Simulation summary

DFT-r2SCAN gives CoNi4Cu11 (P4/mmm) a mass per unit volume of 9.25 g/cm3, an energy above the convex hull of competing phases of 15 meV/atom, an energy of cohesion of 4.12 eV/atom and a total density of states (TDOS) at E$_F$ of 0.60 per eV per atom. DFT-HSE06 gives CaHf$_2$O$_5$ (calcium hafnium oxide) (Cmcm, No. 63) a theoretical smallest direct band-gap energy E$_g$,dir of 6.38 eV. DFT-r2SCAN predicts that a (20$\bar{2}$1)-oriented surface of Lu$_2$O$_2$S (P6$_3$/mmc, No. 194) (remark: may be polar) has a surface formation energy of 1.32 J m⁻². the study of doping limits (r2SCAN, against HSE06's band edges) predicts that ordered Mg$_{0.6}$Cd$_{0.4}$S (I$\bar{4}$m2, No. 119) has a lowest Fermi level attainable by p-type doping, referenced to the VBM of 0.24 eV and an E$_{CBM}$ − E$_{pin}$ for n-type doping of -0.38 eV. DFT-r2SCAN gives Na$_3$CuAl$_4$O$_8$ (sodium copper aluminum oxide) (P1, No. 1) a mass per unit volume of 3.22 g/cm3, an energy above the convex hull of competing phases of 59 meV/atom and an energy of cohesion of 5.39 eV/atom. DFT-r2SCAN gives Li$_{12}$Al$_{13}$O$_{26}$ (lithium aluminum oxide) (P1, No. 1) an atomic volume of 8.1 Å³ per atom. DD-r2SCANH gives F$_{35}$N$_2$OP$_7$ (P3m1, No. 156) an excess of the smallest direct bandgap over the fundamental bandgap at the DD-r2SCANH level of 0.00 eV. DFT-r2SCAN gives intermetallic ScMn$_2$Fe$_4$Sn$_6$ (Cmmm, No. 65) a theoretical E$_g$ of 0.00 eV. DFT-HSE06 predicts that Ge$_{11}$Si$_6$ (Imm2, No. 44) has a formation energy per atom of 0.04 eV/atom. DFT-HSE06 predicts that SrAu$_2$F$_8$ (strontium gold fluoride) (P2/c, No. 13) has a theoretical smallest direct band-gap energy E$_g$,dir of 4.40 eV. DFT-r2SCAN predicts that Ag$_2$Se (silver selenide) (P2$_1$/c, No. 14) has a formation energy per atom of -0.12 eV/atom. In the lab, Ag2Se (P212121) shows a formation enthalpy of -9 kcal/mol, or -0.13 eV/atom (298 K). r2SCAN+rVV10 predicts that HgF$_2$·H$_2$O (Pcca, No. 54) has a total magnetic moment per atom of 0.00 μB/atom.